According to LDA, orthorhombic Ga2 Y1 in Cmcm, No. 63 has a density of states within about 0.2 eV of the Fermi energy of 0.457 states/eV per atom.
At the HSE06 level, LaIr3Ni2 in P6/mmm shows a density of states within about 0.2 eV of the Fermi energy of 0.536 states/eV per atom.
At the r2SCAN-L level, orthorhombic As1 Ga2 In2 N3 in Pmm2, No. 25 (+2.4% biaxial strain in the (010) plane) shows a density of states within about 0.2 eV of the Fermi energy of 0.103 states/eV per atom.
At the LDA level, Hf4AuC2P in P-6m2 shows a density of states within about 0.2 eV of the Fermi energy of 0.403 states/eV per atom.